r2SCAN-D4//ωB97X-D3(BJ) gives the gas-phase dissociative electron attachment e⁻ + Ta(NMe2)2 → Ta(NMe2) + NMe2⁻ (remark: not checked against measurements) a 0 K thermochemical limit for the reaction of 3.29 eV.
CCSD(T)//ωB97X-D3(BJ) gives the gas-phase dissociative ionization e⁻ + Fe(NO) → Fe⁺ + NO + 2 e⁻ (remark: not checked against measurements; a ground state's spin is unsure) a 0 K thermochemical limit for the reaction of 8.72 eV.
r2SCAN+rVV10 on rescaled rev-vdW-DF2 geometries gives one indium atom incorporated on the silicon sublattice of CoSi at 4.4 Å below the Co/Si-terminated (100) face (remark: the same calculation in rev-vdW-DF2 missed its lab check on pure metals; the slab may have a lower magnetic state; the clean slab may be magnetic) an In-on-Si defect formation energy E_f (chemical potentials: gas-phase InH3 − 3/2 H2 for In, elemental solid for Si) of 0.76 eV.
RPBE gives a single iron atom on the (111) face of copper (remark: the same calculation in r2SCAN+rVV10 missed its lab check on metal adatoms) an adatom adsorption energy, E_ads = E(slab+atom) − E(slab) − E(atom) of -2.362 eV.